DFT results

[r2SCAN meta-GGA] tetragonal La-Co-Au-Ga compound LaCoAuGa2 (P4/nmm): ΔE_f = -0.49 eV/atom
[SOGGA11] CsCu2P (I41/amd) (remark: doubtful: it includes the strain energy of another functional's geometry): ΔE_f = 0.00 eV/atom
[r2SCAN+rVV10] triclinic RuTeCl (P-1), P-1 order with 62% unlike pairs: ΔE_f = -0.33 eV/atom
[HSE06 hybrid DFT] rhombohedral ZnGa2GeO6 (R3): ΔE_f = -1.81 eV/atom
[DFT (PBEsol)] orthorhombic Cr-Au compound Cr3Au (Cmmm) (remark: not the ground state; doubtful): ΔE_f = 0.31 eV/atom
[MACE-MPA-0 (machine-learned potential)] orthorhombic Tl2BiSbO8 (Immm): ΔE_f = -1.06 eV/atom
[r2SCAN+D3(BJ)] monoclinic ordered Zr0.5Hf0.5Se2 (P2/m): ΔE_f = -1.57 eV/atom
[AM05] tetragonal Zr-Ta-In compound Zr3Ta3In2 (I4mm) (remark: doubtful: it includes the strain energy of another functional's geometry): ΔE_f = -0.11 eV/atom